vdW-DF2 predicts that a neutral Ba interstitial in Ba3Cr2S6 [R-3c] (44-atom cell) (remark: not the ground state) has a net spin moment of the cell of 26 μB and a largest spin moment on one atom of 3.458 μB.